{"formula": "Li2CaGeSe4", "sg": "I-42m", "xc": "r²SCAN", "compression modulus [GPa]": 38}
{"formula": "YPdSn2(010) surface", "sg": "Cmcm", "xc": "r²SCAN", "surface energy per unit area [J m⁻²]": 0.51}